Simulation summary

r2SCAN+rVV10 run on Ru(0001), with a quarter layer of O in hcp hollows (2×2), F atom (bonded to S; one of 2 alike) of intact adsorbed SF4, coverage 0.99 per nm² (remark: at best metastable, as a reacted form is lower; a bond of the surface opens) finished: F-S bond distance = 1.61 Å, z coordinate relative to the highest non-hydrogen atom of the slab without adsorbate = 2.0 Å